Calculated properties

amorphous Zr2Al2O7, reaction Zr-O + NH3 → Zr-NH2 + H-O of one molecule with one Zr-O bond, at one 2.17 Å bond picked for a low transition state, with the attacked Zr bonded to 7 O, and the leaving O to 1 Al and 2 Zr at angles of 99° and 138° to the bond by r²SCAN on r²SCAN+rVV10 geometries (remark: the same calculation in r2SCAN+rVV10 missed its lab check on reaction energies; a learned potential made the glass; other bonds change too; the search is unsure in glasses with a metal; the attacked bond doesn't fully break) → reaction energy (from the free gas and the empty glass, negative if favourable) 0.99 eV
Ge–O bond cleavage in Ge(OH)3-OGe(OH)3 (a cluster model of GeO2) by HF2⁻ in aqueous solution, 1 M etchant, 3 more waters treated explicitly, associative channel by ωB97M-V/SMD//B3LYP-D4 (remark: this method missed its lab check) → Gibbs energy of the first intermediate relative to the separated reactants (adduct, 25 °C) -3.1 kJ/mol
CH3-precovered (7.9 nm⁻²), Si-terminated TaSi2(10-12) with adsorbed SiH2Cl2, slab cell with a surface area of 1.53 nm² by r²SCAN+rVV10//rev-vdW-DF2 (remark: the same calculation in rev-vdW-DF2 missed its lab check on clean surfaces; the surface itself rearranges; an adsorbed state may be short-lived; it may split as it lands; the layer has a lower arrangement that the search missed) → adsorption energy (negative if bound) -0.57 eV
AlHCp adsorbed on Al/Ru-terminated RuAl(110) by optB88-vdW//rev-vdW-DF2 (remark: the same calculation in rev-vdW-DF2 missed its lab check; an adsorbate's ring lies on the surface, and has nearly left its metal; some starts fell apart, so it may be short-lived) → formation energy (against Al(s), CH4(g) and H2(g)) 3.08 eV
borosilicate glass (BSG) with 4 B atoms per 15 Si atoms (Si30B8O72 cell), one CO2 molecule by transition-state theory on r²SCAN on r²SCAN+rVV10 geometries (remark: not checked against measurements; the glass is a bond-switching model; uncertain by an order of magnitude or more; a real film may be far more permeable) → log10 of the permeability in mol/(m s Pa) (dilute gas, 200 °C, median over 5 cells) -27.9, log10 of the permeability in mol/(m s Pa) (dilute gas, 400 °C, median over 5 cells) -24.3, log10 of the permeability in mol/(m s Pa) (dilute gas, 900 °C, median over 5 cells) -20.5
gas-phase proton-transfer ligand exchange between AlH(CH3)2 and HN(CH3)2 forming AlH(N(CH3)2)(CH3) + CH4 by transition-state theory with Eckart tunneling on CCSD(T)//ωB97X-D3(BJ) (remark: the same calculation in ωB97M-V missed its lab check on rates) → log10 of the rate constant in cm³ molecule⁻¹ s⁻¹ (100 °C, high-pressure limit) -16.3, log10 of the rate constant in cm³ molecule⁻¹ s⁻¹ (200 °C, high-pressure limit) -15.9, log10 of the rate constant in cm³ molecule⁻¹ s⁻¹ (300 °C, high-pressure limit) -15.7, log10 of the rate constant in cm³ molecule⁻¹ s⁻¹ (400 °C, high-pressure limit) -15.5
amorphous Ta2O5 with 4.7×10¹⁴ OH/cm², reaction O-H* + O-Ta(NtBu)(NEt2)2* → (O)2Ta(NtBu)(NEt2)* + HNEt2 (later ligand exchange; following O-H* + Ta(NtBu)(NEt2)3 → O-Ta(NtBu)(NEt2)2* + HNEt2; the grafted Ta is bonded to one O of the surface), in-plane supercell area 1.27 nm² by rev-vdW-DF2//r²SCAN+rVV10 (remark: not checked against measurements; may be largely strain; one patch of a glass that a learned potential made; other bonds change too; the starting surface has a lower form) → reaction energy (to the separated products) 0.14 eV, reaction energy (to the adsorbed products, before desorption) -0.34 eV, desorption energy of the gaseous product 0.48 eV
monoclinic ZrO2 (P21/c), Ta on Zr's site, charge 0, spin 1/2, about C1 symmetry, nucleus: O with 1 Ta at 2.15 Å and 3 Zr at 2.18 to 2.29 Å, 2.15 Å from the atom with the most spin by r²SCAN on HSE06 geometries → quadrupole coupling eQVzz/h of ¹⁷O -1.11 MHz, net spin on the atom (in its Voronoi cell) 0.039 electrons
HfB2 (hafnium diboride) (P6/mmm), Re-on-Hf substitution, element-rich limits at μi = μi(pure element) or where a vacancy formation energy reaches zero, other compounds neglected by PBEsol on r²SCAN geometries (remark: not checked against measurements; may not be converged with the cell's size) → solution energy (Hf-rich, Re from bulk Re) 4.02 eV, solution energy (B-rich, Re from bulk Re) 0.78 eV
GaAs (F-43m), Ge on As's site at the perfect screw dislocation, Burgers vector 1/2⟨110⟩, line along ⟨110⟩, core structure: glide set, reconstructed with a double period, one defect per 16.0 Å of line by HSE06 on r²SCAN geometries (remark: not checked against measurements) → most stable charge state (at the core, Fermi level at mid-gap) -1 e, most stable charge state (in the bulk, Fermi level at mid-gap) -1 e, transition level above the bulk valence band (+1/-1, at the core) 0.45 eV
oxygen interstitial near the heterointerface of an amorphous HfO2 film on amorphous In3GaZn2O8, 5.4 Å from interface 2 in a-In3GaZn2O8, bonded to 2 O for q = +2 and to 2 In + 1 Zn for q = -2 by hybrid DFT (HSE06) (remark: one site in one model; a metastable level; the glass itself may hold the carrier; includes a wider rearrangement of the stack; the defect moves or rebonds away from this site; not converged with the cell's size; its depth differs with its charge; this method missed its lab check) → vertical level above valence band of amorphous In3GaZn2O8 (charge -1 to -2) 1.93 eV, relaxation energy after the vertical transition (charge -1 to -2) 1.00 eV, vertical level above valence band of amorphous In3GaZn2O8 (charge -2 to -1) 0.18 eV, relaxation energy after the vertical transition (charge -2 to -1) 0.75 eV, mass-weighted displacement ΔQ between the charge states (-1/-2) 3.2 amu^½ Å
HfO2 (hafnium oxide) (Pca21), Zr-on-Hf substitution next to a Mg-on-Hf substitution, most stable configuration of each charge state by hybrid DFT (HSE06) (remark: not checked against measurements) → lowest principal value of the elastic dipole (positive if it expands the crystal) (charge 0) -2.6 eV, middle principal value of the elastic dipole (positive if it expands the crystal) (charge 0) 5.5 eV, highest principal value of the elastic dipole (positive if it expands the crystal) (charge 0) 10.4 eV